In2SbCl, 2D slab by r2SCAN => calculated bandgap 1.17 eV
Sb2FeGaO6 (R3, No. 146), -1.5% biaxial strain in the (0001) plane by PBE => magnetization M 0.50 μB per atom
CuSn2ZnO4 (P4/nmm) by rVV10 (remark: doubtful) => density of electronic states g(E) within roughly 0.4 eV on either side of the Fermi level 0.197 states/eV per atom, electron spin polarization in an energy window around E_F -5.63 %
delta′-niobium mononitride, +2% uniaxial strain along [0001] by optB88-vdW => density of electronic states g(E) within roughly 0.2 eV on either side of the Fermi level 0.196 states/eV per atom, mean carrier speed at the Fermi energy 3.989 10⁵ m/s, ΔE vs. the undeformed cell 7.299 meV/atom, uniaxial stress (+ tensile, − compressive) 10.89 GPa